{"formula": "initially clean Mo(100) with 20.2 Cl atoms added per nm²", "case": "recoil ejection of Cl from the surface, Cl atom 2.27 Å below the topmost atom, with 1 Cl-Mo bond to the surface, 5.484 eV recoil along the outward surface normal, 0.79 nm² cell, 0 K, single trajectory", "xc": "r2SCAN molecular dynamics", "displacement of Cl along the outward surface normal after 9.64 fs [Å]": 0.52, "displacement of Cl along the outward surface normal after 20.11 fs [Å]": 1.05, "displacement of Cl along the outward surface normal after 30.98 fs [Å]": 1.57, "displacement of Cl along the outward surface normal after 42.61 fs [Å]": 2.08, "displacement of Cl along the outward surface normal after 53.04 fs [Å]": 2.52, "displacement of Cl along the outward surface normal after 66.41 fs [Å]": 3.05}